Simulation summary

formula  symmetry  functional  theoretical lowest direct G₀W₀ quasiparticle gap including SOC [eV]  theoretical minimum direct gap minus fundamental gap from G0W0 with spin-orbit coupling [eV]
monoclinic SrSnGeSe3S  Cc  G0W0@r2SCAN (with r2SCAN's spin-orbit coupling added)  2.31  0.08
orthorhombic Rb2SnAs2  Ibam  G0W0@r2SCAN (with r2SCAN's spin-orbit coupling added)  2.20  0.26
monoclinic CaSi2H4I2  C2/m  G0W0@r2SCAN (with r2SCAN's spin-orbit coupling added)  4.81  0.41
orthorhombic BiSI  Pmmn  G0W0@r2SCAN (with r2SCAN's spin-orbit coupling added)  1.74  0.08
KZn4Sb3O12  R3  G0W0@r2SCAN (with r2SCAN's spin-orbit coupling added)  4.49  0.21
monoclinic SrPb(TeO3)2  Pm  G0W0@r2SCAN (with r2SCAN's spin-orbit coupling added)  3.44  0.13
rhombohedral BaHgO2  R-3m  G0W0@r2SCAN (with r2SCAN's spin-orbit coupling added)  4.56  0.00
triclinic Ca2CrN3  P-1  G0W0@r2SCAN (without spin-orbit coupling, for such light atoms)  1.83  0.09
cubic Ca3AsH3  Pm-3m  G0W0@r2SCAN (with r2SCAN's spin-orbit coupling added)  5.02  0.74
tetragonal Cs2AsF5  I4mm  G0W0@r2SCAN (with r2SCAN's spin-orbit coupling added)  8.29  0.00
tetragonal BaS2  I4/mcm  G0W0@r2SCAN (with r2SCAN's spin-orbit coupling added)  3.28  0.33
orthorhombic CaBiO2Cl  Cmcm  G0W0@r2SCAN (with r2SCAN's spin-orbit coupling added)  5.12  0.04
SrTiGeO5  Cc  G0W0@r2SCAN (with r2SCAN's spin-orbit coupling added)  5.24  0.14
triclinic Li2AgBiSe3  P-1  G0W0@r2SCAN (with r2SCAN's spin-orbit coupling added)  1.78  0.05
TaI2Br2  Immm  G0W0@r2SCAN (with r2SCAN's spin-orbit coupling added)  1.99  0.00
rhombohedral InSiSe3  R-3  G0W0@r2SCAN (with r2SCAN's spin-orbit coupling added)  2.20  0.31